Within r²SCAN+D4, C3O3N3Cl3 (space group Cmcm) is found to have a volume per atom of 16.1 Å³/atom.
Within PBE, KLi2MnS4 (space group I-42m, no. 121) is found to have a volume per atom of 22.4 Å³/atom.
Within PBE, VMnCoGa (space group F-43m) is found to have a volume per atom of 11.9 Å³/atom.
Within r²SCAN+rVV10, titanium(IV) fluoride (space group Pmmn, no. 59) is found to have a volume per atom of 14.6 Å³/atom.